Rh2 Ta3 V3(10-10) (R32), 6.0 Å slab
functional: PBEsol
work function Φ: 4.19 eV

Al2 In1 P2 Sb1 (Imm2)
functional: mTASK
calculated minimum direct energy gap: 1.600 eV

ordered Ga0.2Al0.8As0.6Sb0.4 (I-4m2), neutral Sb_Al center (site 2 of 2), 30-atom simulation cell
functional: HSE06
calculated largest spacing between adjacent energy levels near the Fermi level: 0.550 eV
calculated energy separation between the highest filled and lowest empty states: 0.403 eV

Ba3 Ge1 O5 (P-43m), Ga_Ge center, site fraction 1/4
functional: HSE06
remark: doubtful: the run may have ended in a false, metastable or unconverged electronic or spin state
calculated largest spacing between adjacent energy levels near the Fermi level: 3.830 eV

La1 O6 Sc2 Y1 (Pmn2_1), neutral Vac_O center (site 4 of 4), 40-atom simulation cell
functional: HSE06
calculated largest spacing between adjacent energy levels near the Fermi level: 3.593 eV
calculated energy separation between the highest filled and lowest empty states: 2.156 eV

Ti2NiPtAl10 (I4/mmm)
functional: HSE06
calculated energy band gap: 0.00 eV

CdI2-type tin diselenide, Bi_Se center, site fraction 1/18
functional: r2SCAN+D3(BJ)
unit cell dimension a: 3.840 Å
length of lattice vector c: 6.234 Å
doped-site bond distance d_avg, averaged over the 3 nearest neighbours: 3.005 Å
relative change in mean atomic volume: 0.984 %

B3 beryllium sulfide
functional: PBEsol
calculated largest spacing between adjacent energy levels near the Fermi level: 2.915 eV
calculated energy separation between the highest filled and lowest empty states: 2.915 eV
lab value: band gap = 5.5 eV